Calculated properties

Sb substituting for P in Sc6P2S3O in P-1 (1 in 6) was studied in r2SCAN+SOC (remark: doubtful: the average over energy may be far from the value at the Fermi level itself, and can even change the other way), where its density of states within about 0.4 eV of the Fermi level equals 0.397 states/eV per atom. VNi6In in P4/mmm was studied in mBEEF, where its density of states within about 0.4 eV of the Fermi level equals 0.656 states/eV per atom. Within r2SCAN+SOC, LaNi3GaB in P-31m is found to have a density of states within about 0.4 eV of the Fermi level of 0.605 states/eV per atom. Within HSE06 hybrid DFT, a Hg_Zn center in SrPt2ZnIn in I-4m2 (1 in 5) is found to have a density of states within about 0.4 eV of the Fermi level of 0.358 states/eV per atom. Within optB88-vdW, a V_Pd⁰ center in BaPd4SnP2 in P4/mmm (32-atom cell) is found to have a density of states within about 0.4 eV of the Fermi level of 0.555 states/eV per atom. Cl substituting for O in Ba2TiMoO6 in I4/mmm (1 in 18) was studied in HSE06 hybrid DFT (remark: doubtful: the cells may differ in a second way, such as a distortion that only some of them made, so their differences needn't come from the stated change), where its density of states within about 0.4 eV of the Fermi level equals 0.162 states/eV per atom. Within HISS, Zr12NiSi11 in Imm2 is found to have a density of states within about 0.4 eV of the Fermi level of 0.337 states/eV per atom. Sr2UCoO6 in Fm-3m was studied in r2SCAN meta-GGA (remark: doubtful), where its density of states within about 0.4 eV of the Fermi level equals 0.494 states/eV per atom, its spin polarisation near the Fermi level equals -64.49 % and its highest zone-centre vibration of the computed cell equals 600.0 cm⁻¹. A Sn_Ga center in Nb10Ga6C in P-31m (1 in 12) was studied in r2SCAN meta-GGA, where its density of states within about 0.4 eV of the Fermi level equals 0.487 states/eV per atom. Within rev-vdW-DF2, a Fe_Au⁰ center in Sc2FeAu in P4/mmm (32-atom cell) is found to have a density of states within about 0.4 eV of the Fermi level of 0.807 states/eV per atom, a spin polarisation near the Fermi level of -10.98 %, a net spin moment of the cell of 0.901 μB and a largest spin moment on one atom of 1.088 μB. A neutral Zn vacancy (site 1 of 3) in Ca2Zn4GeSi3 in P-4m2 (30-atom cell) was studied in optB86b-vdW, where its density of states within about 0.4 eV of the Fermi level equals 0.252 states/eV per atom. A neutral Lu vacancy in LuPtSn in P31m (27-atom cell) was studied in HSE06 hybrid DFT, where its density of states within about 0.4 eV of the Fermi level equals 0.364 states/eV per atom. Within r2SCAN meta-GGA, a Zn_Au⁰ center (12-fold site) in LaAu9Zn3 in P-1 (26-atom cell) is found to have a density of states within about 0.4 eV of the Fermi level of 0.329 states/eV per atom. Sn substituting for Ge (4-fold site) in La2Rh4ZnGe3 in C222 (1 in 9) was studied in MS-PBEl, where its density of states within about 0.4 eV of the Fermi level equals 0.588 states/eV per atom. A Cl_Te center (site 4 of 4) in Sb4AsTe7 in P-3m1 (14.3% Cl) was studied in r2SCAN meta-GGA, where its density of states within about 0.4 eV of the Fermi level equals 0.348 states/eV per atom. A La_Y center in Y2Pt3Cu in P6_3/mmc (1 in 12) was studied in DFT (PBEsol), where its density of states within about 0.4 eV of the Fermi level equals 0.437 states/eV per atom. Within r2SCAN+rVV10, O substituting for B in Cr2B in I4/mcm (12.5% O) is found to have a density of states within about 0.4 eV of the Fermi level of 0.785 states/eV per atom. A Co_As center in enargite Cu3AsS4 (1 in 4) was studied in DFT (PBEsol), where its density of states within about 0.4 eV of the Fermi level equals 0.338 states/eV per atom. A neutral Mg vacancy in Ba3MgAg3 in P-1 (28-atom cell) was studied in SG4, where its density of states within about 0.4 eV of the Fermi level equals 0.698 states/eV per atom. Within r2SCAN meta-GGA, L12 FePd3 (remark: doubtful: the average over energy may be far from the value at the Fermi level itself, and can even change the other way) is found to have a density of states within about 0.4 eV of the Fermi level of 0.737 states/eV per atom and a spin polarisation near the Fermi level of -47.98 %. RuIr3 in Pm-3m was studied in r2SCAN meta-GGA, where its density of states within about 0.4 eV of the Fermi level equals 0.858 states/eV per atom. Within rev-vdW-DF2, Nb2Ge in I4/mcm is found to have a density of states within about 0.4 eV of the Fermi level of 0.728 states/eV per atom. A Zr_Ta center in Ta4Mo5 in I4/mmm (1 in 12) was studied in r2SCAN+SOC, where its density of states within about 0.4 eV of the Fermi level equals 0.681 states/eV per atom. Within DFT-LDA, Sn substituting for Mg (site 4 of 4) in Ba3SrMg8 in R3m (1 in 32) is found to have a density of states within about 0.4 eV of the Fermi level of 0.843 states/eV per atom.